DFT results

Crystal & Symmetry & System & Theory & Remark & net spin moment [Bohr magnetons per atom] \\
\hline
CrCu$_3$Se$_4$ & P-43m, #215 & - & r2SCAN & - & 0.1 \\
ZrFe2Ga & Fm-3m & on the lattice of TiFe2Ga & HSE06 & doubtful: a control may not isolate what it is meant to, or may not be quite as described & 0.2 \\
Sc5FeS6 & P-31m & - & PBEsol+SOC & not the ground state & 0.2 \\
Cs$_2$RuClBr$_5$ & I4mm, #107 & - & AM05 & - & 0.2 \\